DFT results

1. Cl on the Al site at the coincidence interface between RuAl(110) and O-terminated α-quartz SiO2(0001), preferred site, area per solute 1.26 nm², surface cell ratio 10:6, relative rotation 0°, residual SiO2 strain 1.1% / -1%: r2SCAN (remark: an idealized interface, with no sites tried inside the SiO2; the partner has distorted; may not be fully relaxed; the host has moments that may be an artifact; the interface was relaxed in a higher electronic state) minimum Cl-Ru distance from the solute 2.40 Å, minimum Cl-Al distance from the solute 2.67 Å, minimum Cl-O distance from the solute 2.94 Å, minimum Cl-Si distance from the solute 3.17 Å, Bader charge of the Cl solute -0.62 e, volume of the Voronoi polyhedron around the Cl solute 18.3 Å³